Calculated properties

Calculations on cubic nickel cobalt telluride NiCo2Te4 in Fd-3m with r2SCAN yield an energy of formation of -0.19 eV per atom.